First-principles data

compound; symmetry; case; method; remark; result
CH2CC(a) → CHCC(a) + H(a) on the Co(0001) facet; -; -; harmonic transition-state theory on r²SCAN+rVV10//rev-vdW-DF2; the same calculation in rev-vdW-DF2 missed its lab check on barriers; "log10 of the rate constant of the forward reaction in s⁻¹ at 200 °C 3.8; log10 of the rate constant of the forward reaction in s⁻¹ at 300 °C 5.4; log10 of the rate constant of the forward reaction in s⁻¹ at 400 °C 6.6; log10 of the reverse rate coefficient in s⁻¹ per surface site at 300 °C, for unit coverages of the reacting species 5.4"
Si on Al's site in a stack of amorphous Al2O3 between W(110) electrodes with 6.2 more O per nm²; -; 3.1 Å from the electrode's outer plane at interface 1, in the amorphous Al2O3, at a site bonded to 4 O, 8.8×10¹³ per cm²; LAK; "one site in one model; only its sign was checked against measurements"; change in n-type Schottky barrier height, ΔSBH_n (positive with rising EWF) -0.20 eV
monoclinic HfO2; P21/c; Au on Hf's site, net spin 0 μB at charge -3 and 1 μB at charge -4; HSE; "it has rearranged away from the named sites; one charge is never the lowest (negative U)"; "configuration-coordinate difference ΔQ between the q = -3 and q = -4 equilibrium geometries 6.88 amu^½ Å; largest single-atom relaxation between charge states -3 and -4 0.52 angstrom"
diamond cubic Si; Fd-3m; Pt on Si's site next to interstitial O, charge -1, spin 1/2, about Cs symmetry, nucleus: Si with 4 Si at 2.33 to 2.37 Å, 3.99 Å from the atom with the most spin, mean of 2 alike; DD-PBE0 on HSE06 geometries; sensitive to the k-mesh; net unpaired spin inside the atomic Voronoi polyhedron 0.021 electrons
wurtzite AlN alloyed with Mg and Hf at 25% and 25% of the cation sites, respectively; -; stress-free, Al24Mg12Hf12N48 SQS supercell, one configuration; LDA; -; "basal-plane static dielectric constant at fixed strain 9.78; static dielectric constant along c at fixed strain 16.26"
clean Si(001)-2×1, calculated in a cell of four dimers; -; neutral Ge atom on Si's site, calculated in a cell of 1.18 square nanometers; r²SCAN+rVV10; -; "mean length of the Ge atom's bonds to the host (in the sixth atomic layer) 2.39 Å; mean length of the Ge atom's bonds to the host (in the ninth atomic layer) 2.39 Å"
third transition state for Si–N bond breaking in silicon nitride wet etching by aqueous H3PO4 (cluster model Si(NH2)2(OH)-NHSiH3); -; "3 further explicit waters, etchant at 1 mol/L, associative path; at this point: Si-N breaks"; ωB97M-V/SMD//B3LYP-D4; -; "Wiberg index of the scissile Si–N bond to the leaving group 0.07; intrinsic atomic orbital partial charge on the central silicon atom 1.86 e; IAO partial charge of the leaving nitrogen atom -1.02 e"
clean Si(001)-2×1, with its top layer of Ge; -; reaction Sb (adatom) + Ge (top layer) → Sb (top layer) + Ge (adatom) (incorporation of an adatom), 2.36 nm² cell; r²SCAN+rVV10; -; "⟨r⟩ of the Sb–host bonds with Sb in the adatom position 2.65 angstrom; average bond length between Sb in the topmost layer and the host atoms 2.64 angstrom"
reaction (MeCp)* → cyclo[C(CH2)CHCHCHCH]* + H* on Ir(211); -; -; rev-vdW-DF2; not checked against measurements; ΔE of reaction with adsorbates at infinite separation -0.50 eV
gaseous YCl2Br⁺; -; doublet, cation of: bromodichloroyttrium; ωB97X-D3(BJ); -; "net Hirshfeld charge on the Y atom 1.07 e; algebraically smallest Hirshfeld charge of an individual chlorine atom -0.17 e; max. Hirshfeld charge on one Cl atom -0.04 e; net Hirshfeld charge on the Br atom 0.14 e; Hirshfeld spin population on the Y atom 0.01; minimum Cl atomic spin population (Hirshfeld) 0.00"
O vacancy with added H near the amorphous HfO2/amorphous InGa3Zn2O8 interface; -; at a depth of 0.1 Å in amorphous HfO2 from interface 2; HSE; "one site in one model; the defect moves or rebonds away from this site; a lower structure may be missing; the passivant doesn't stay bonded at the defect; a nearby site is lower; a lower state of another sort isn't counted; not checked against measurements"; ΔE_pass relative to H2 molecules, EF at mid-gap of a-InGa3Zn2O8 (negative = exothermic) -0.87 eV
amorphous SiO2 with 4.1 OH/nm²; -; "reaction O-[C3H9Si]* + RuCp2 → O-Ru(C5H5)* + [C3H9Si]C5H5 (RuCp2 = bis(cyclopentadienyl)ruthenium) at a full inhibitor layer of (dimethylamino)trimethylsilane (bound by SiMe3(NMe2) + H* → SiC3H9* + C2H7N; 2.8 per nm²), cell footprint 1.45 nm²"; HSE06-D3(BJ)//r²SCAN+rVV10; "not checked against measurements; a higher saddle may lie on the way; one patch of a glass that a learned potential made; the slab has a lower form"; "TS energy relative to separated reactants 3.81 eV; Ea from the adsorbed state 4.38 eV"
the gas-phase dissociative ionization e⁻ + Ir(OH)2 → Ir(OH)⁺ + OH + 2 e⁻; -; -; ωB97M-V//ωB97X-D3(BJ); "not checked against measurements; a ground state's spin is unsure; spin-contaminated"; thermochemical threshold at 0 K 12.62 eV
gas-phase reaction HfBr4 + H2O → HfBr3(OH) + HBr; -; -; r²SCAN-D4//PBE0-D3(BJ); "not checked against measurements; the barrier from the reactants' complex may be much higher"; one-step enthalpic barrier at 298 K, measured from the isolated reactants 10.3 kJ/mol
gas-phase protolysis CoCp(CO)2 + HI → CoI(CO)2 + CpH; -; -; transition-state theory with Eckart tunneling on PBE0-D3(BJ)//ωB97X-D3(BJ); "the same calculation in ωB97M-V missed its lab check on rates; needs a change of spin, so may be far slower"; "log10(k∞/cm³ molecule⁻¹ s⁻¹) at 100 °C on the triplet surface -19.3; log10(k∞/cm³ molecule⁻¹ s⁻¹) at 200 °C on the triplet surface -17.8; log10(k∞/cm³ molecule⁻¹ s⁻¹) at 300 °C on the triplet surface -16.8; log10(k∞/cm³ molecule⁻¹ s⁻¹) at 400 °C on the triplet surface -16.1"
the reaction AlH(CH3)2Cl* + CoCl* → AlH(CH3)Cl* + Co(CH3)Cl* on Al/Co-terminated CoAl(110); -; -; harmonic transition-state theory on rev-vdW-DF2; "this method missed its lab check on barriers; only an estimate, as no saddle converged; further bonds break past the saddle"; log10 of the reverse rate coefficient in s⁻¹ per surface site at 300 °C, for unit coverages of the reacting species 4.4
carbon ad-atom on a single freestanding sheet of 2H-phase MoS2; -; -; dielectric-dependent range-separated hybrid r²SCAN; -; "stable charge state at midgap Fermi level 0.00 e; maximum stable charge state 2 e; lowest stable charge state -1 e"
gaseous WHCl5⁻; -; doublet, anion of: pentachlorohydridotungsten; ωB97X-D3(BJ); -; "net Hirshfeld charge on the W atom 0.37 e; net Hirshfeld charge on the H atom -0.09 e; algebraically smallest Hirshfeld charge of an individual chlorine atom -0.28 e; max. Hirshfeld charge on one Cl atom -0.20 e; Hirshfeld spin population on the W atom 0.79; Hirshfeld spin population on the H atom 0.00"
reaction Zn(hfac)* → Zn* + hfac* on Rh(111); -; hfac: hexafluoroacetylacetonate; harmonic transition-state theory on optB88-vdW//rev-vdW-DF2; the same calculation in rev-vdW-DF2 missed its lab check on barriers; "log10 of the rate constant of the forward reaction in s⁻¹ at 200 °C 10.8; log10 of the rate constant of the forward reaction in s⁻¹ at 300 °C 11.2; log10 of the rate constant of the forward reaction in s⁻¹ at 400 °C 11.4; log10 of the reverse rate coefficient in s⁻¹ per surface site at 300 °C, for unit coverages of the reacting species 11.4"
Al adatom on Al-terminated L12 Al3Sc(210); -; without reconstruction, thermodynamically most stable termination; r²SCAN; "this method missed its lab check on pure metals' adatoms; this ideal face wouldn't be stable in equilibrium"; "diffusion barrier Em along [001] 0.12 eV; diffusion barrier Em perpendicular to [001] 1.85 eV; hopping barrier across [001] measured from the deepest metastable state on the hop path 1.79 eV"
a-In-Ga-O (cation ratio In:Ga = 1:5); -; "Ga atom (neighbours O at 1.88, 1.92, 1.93, 1.96 and 2.04 Å; nearest metal Ga at 2.87 Å; 5.18 Å from the defect) at interstitial H (charge 0; as a hydroxyl; nearest metals Ga at 2.1 Å, Ga at 2.4 Å, In at 2.7 Å, Ga at 2.7 Å and Ga at 3.3 Å)"; HSE06 on r²SCAN geometries; "not checked against measurements; a learned potential made the glass; this method's Ga and In couplings were 30 to 70% too small in two measured radicals; the isotropic part lacks core polarization; this form is never the stable one in HSE06"; "isotropic hyperfine parameter for ⁶⁹Ga 79.5 MHz; smallest-magnitude principal value of the ⁶⁹Ga hyperfine tensor 76.4 MHz; intermediate-magnitude principal value of the ⁶⁹Ga hyperfine tensor 76.7 MHz; principal ⁶⁹Ga hyperfine coupling constant of largest magnitude 85.3 MHz"
CHCCHCH(C)O adsorbate on Mo(111); -; -; RPBE//rev-vdW-DF2; "the same calculation in rev-vdW-DF2 missed its lab check; some starts fell apart, so it may be short-lived"; formation energy relative to CH4(g), H2O(g) and H2(g) 6.27 eV
ZnInGaO4; R3m; beryllium atom occupying an indium lattice site (Be_In), ordered structure, charge state -1, off-center Be; HSE; its small supercell probably lowers the symmetry; "Be–O distance for the 3 nearest O atoms among the neighbors of Be and of its initial site 1.64 angstrom; Be–O stretching force constant for the 3 nearest O atoms among the neighbors of Be and of its initial site 5.0 eV/Å²; d(Be–O) for the 4th–6th nearest O atoms among those neighbouring Be or its original site 2.88 angstrom; Be–O stretching force constant for the 4th to 6th nearest O among the neighbors of Be and of its initial site -1.2 eV/Å²"
calcium-doped HfO2, antipolar orthorhombic phase (Pbca), 3.12% of cation sites doped, 1.56% of oxygen sites vacant as compensation; -; εxx = εyy = -2% referred to the polar phase's (001) plane, this phase's own lowest-energy orientation, one SQS realization, Hf31CaO63; GGA-PBEsol; not checked against measurements; energy referenced to the polar Pca21 film -45.3 meV per formula unit
Pca2₁ ZrO2 with 12.5% Ti on the cation sites; -; (111) thin film under 0% biaxial strain, one quasirandom Zr28Ti4O64 supercell; LDA; not checked against measurements; "a-axis lattice constant 5.190 angstrom; b 4.966 angstrom; c-axis length 4.996 angstrom"
second transition state in the aqueous oxidation of the Si-Si bond of SiH2(OH)-Si(GeH3)3 (a cluster model of SiGe) by peracetic acid; -; "3 further explicit waters, etchant at 1 mol/L, multistep oxidation; at this point: Si-O forms, Si-Si breaks and O-O breaks"; ωB97M-V/SMD//B3LYP-D4; -; "WBI of the Si–Si bond to the leaving group 0.75; intrinsic atomic orbital partial charge on the central silicon atom 1.02 e; IAO partial charge of the leaving silicon atom -0.09 e"
intermediate in the aqueous oxidation of the Si-H bond of Si(NH2)3-H (a cluster model of hydrogen-rich nitride or polysilazane) by HO2⁻; -; "3 further explicit waters, etchant at 1 mol/L, multistep oxidation; at this point: adduct"; ωB97M-V/SMD//B3LYP-D4; -; "Wiberg index of the scissile Si–H bond to the leaving group 0.73; intrinsic atomic orbital partial charge on the central silicon atom 1.47 e; IAO partial charge of the leaving hydrogen atom -0.31 e; Si-O WBO (newly formed bond) 0.58"
Pt_3/1T-SnS2 (monolayer); -; lowest-energy configuration found, surface reaction allowed; GGA-PBEsol; "the same calculation in r2SCAN+rVV10 missed its lab check; it reacts with the surface, and a lower structure may well be missing; the program warned about an electronic state"; Eb = (E_slab + n E_atom − E_cluster/slab)/n 6.22 eV
dissociative electron capture by CF3CH2CHF2 in the gas phase giving CHF2CH2 + CF3⁻; -; parent molecule: 1,1,1,3,3-pentafluoropropane; PBE0-D3(BJ)//ωB97X-D3(BJ); not checked against measurements; thermochemical threshold at 0 K 2.56 eV
amorphous In-Ga-Zn oxide (In:Ga:Zn = 1:3:6); -; "O atom (bonded to 2 In and 1 Zn; 2.43 Å from the defect) at an O vacancy holding one H (charge -1; as H on metal; the missing O was bonded to 2 In, 1 Ga and 1 Zn; nearest metals In at 2.0 Å, Zn at 2.0 Å, Ga at 2.5 Å, In at 2.6 Å and Zn at 3.1 Å)"; r²SCAN; "such values missed their lab check; a learned potential made the glass; the structure isn't a minimum in HSE06; metals trap two of the electrons, and in HSE06 such forms are almost never as stable as charge +1; includes a lasting rearrangement of the glass"; "oxygen-17 quadrupolar coupling C_Q 3.35 MHz; quadrupolar asymmetry parameter ηQ 0.67"
amorphous phase of In-Ga-Zn-O with 2:1:1 cation stoichiometry; -; Ga atom (bonded to 4 O at 1.79 to 1.89 Å), no defects, quench #5; r²SCAN with semicore states; "such values missed their lab check; a learned potential made the glass; the sign means little, as η is near 1"; ⁷¹Ga quadrupole coupling C_Q (eQV_zz/h) 14.8 MHz
amorphous Ta2O5 with 4.7 OH/nm²; -; "H2O adsorbed on a full inhibitor layer of butanethiol (bound by BuSH + OH* → C4H9S* + H2O; 3.1 per nm²), cell footprint 1.27 nm²"; transition-state theory on HSE06-D3(BJ)//r²SCAN+rVV10; "r2SCAN+rVV10 missed its lab check on layers' densities and losses; one patch of a glass that a learned potential made; the slab has a lower form"; "Arrhenius Ea for molecular desorption at 250 °C 0.70 eV; base-10 logarithm of the rate constant for desorption of the intact molecule in s⁻¹ at 150 °C 8.4; base-10 logarithm of the rate constant for desorption of the intact molecule in s⁻¹ at 250 °C 10.0; base-10 logarithm of the rate constant for desorption of the intact molecule in s⁻¹ at 350 °C 11.0; base-10 logarithm of the rate constant for desorption of the intact molecule in s⁻¹ at 450 °C 11.8"